Σ13(320) grain boundary in molybdenum with sulfur replacing the host atoms at the expanded site and the compressed site | PET-MAD (a learned potential) | average segregation energy per defect: -1.76 eV | excess volume ΔV/A: 0.927 Å
a (20-21) grain boundary in Ru with O in hole 2 | r2SCAN (our DFT code, relaxing) | average segregation energy per defect: -0.928 eV | excess volume ΔV/A: 0.336 Å | area-specific resistance: 0.6115 fΩ m²
Σ5 (100) twist boundary in copper with the atom at the spacious site removed | r2SCAN (VASP, on a learned potential's structure, mesh ang: 27) | average segregation energy per defect: -0.687 eV | GB energy: 1.11 J m-2
a Σ5(210) grain boundary in Co with N in hole 1 and S for its tight atom, in a 2-fold cell | PET-OMATPES (a learned potential) | average segregation energy per defect: -0.797 eV | GB energy: 0.587 J m-2 | excess volume ΔV/A: 0.760 Å
Σ11(332) grain boundary in Mo with O in hole 1 and O in hole 2 and O for its roomy atom | PET-MAD (a learned potential) | average segregation energy per defect: -2.36 eV | excess volume ΔV/A: 1.10 Å
Σ3(111) copper grain boundary modeled in a 3-fold supercell with an interstitial sulfur impurity at site 3 | PET-MAD (a learned potential) | average segregation energy per defect: -0.0903 eV | GB energy: -0.0657 J m-2 | excess volume ΔV/A: 1.47 Å
Σ9(114) boundary in copper with one carbon atom in each of interstices 1 and 2 | r2SCAN | average segregation energy per defect: -0.15 eV | GB energy: 0.555 J m-2 | excess volume ΔV/A: 0.572 Å
Σ5(310) boundary in Mo with co-segregated B (interstitial position 1) and S (open substitutional position) | PET-MAD (a learned potential) | average segregation energy per defect: -1.77 eV | GB energy: -1.96 J m-2 | excess volume ΔV/A: 1.27 Å
a Σ5(310) grain boundary in W with H in hole 1, in a 2-fold cell | PET-MAD (a learned potential, grain ang: 16, relaxed ang: 12) | average segregation energy per defect: -1.07 eV | excess volume ΔV/A: 0.354 Å
Ru (10-15) GB with S_i (site 1) + C_i (site 3) + C_Ru (tight site) | PET-MAD (a learned potential) | average segregation energy per defect: -1.03 eV | GB energy: 0.185 J m-2 | excess volume ΔV/A: 0.886 Å
a (10-11) grain boundary in Ru with B in hole 1 | PET-MAD (a learned potential, grain ang: 20, relaxed ang: 14) | average segregation energy per defect: -1.12 eV | GB energy: -0.967 J m-2 | excess volume ΔV/A: 0.501 Å
H-decorated Σ3(111) GB in Rh (interstitial position 1) | LDA (Quantum ESPRESSO, on a learned potential's structure, grain ang: 16, mesh ang: 48) | average segregation energy per defect: -0.0257 eV | GB energy: 0.0409 J m-2